According to r²SCAN, an H that isn't a hydroxyl's at an O vacancy holding one H (charge 0; with one electron trapped on metals) in InGaZnO4 (amorphous, quench rate = 3 K/ps) (remark: not checked against measurements; a learned potential made the glass; such forms are almost never the stable ones; most sites may ionize in a larger cell; some sites aren't minima in HSE06; some sites have a separate and much higher structure than the next lower charge's) has a ⟨A_iso⟩ for ¹H over the 3 sites bonded to 2 Zn of 91 MHz. At the r²SCAN level, an H atom (neighbours Ga at 1.58 Å (which has 4 O), Zn at 2.09 Å (4 O); nearest O at 2.66 and 2.70 Å) at an O vacancy with one H 3.6 Å away (charge 0; as H on metal; the missing O was bonded to 1 Ga and 3 Zn; the metals nearest to the vacant site are Zn at 1.4 Å, Ga at 1.8 Å, Ga at 3.2 Å, Zn at 3.4 Å and Ga at 3.6 Å) in amorphous In-Ga-Zn oxide (In:Ga:Zn = 1:3:2) (remark: not checked against measurements; a learned potential made the glass; this form is never the stable one in HSE06) shows an isotropic hyperfine coupling a_iso(¹H) of 1.5 MHz, a principal ¹H hyperfine coupling constant of least magnitude of 0.6 MHz, a principal value of A(¹H) with the second-largest magnitude of 0.7 MHz and an A_max(¹H) (hyperfine principal value of largest magnitude) of 3.2 MHz.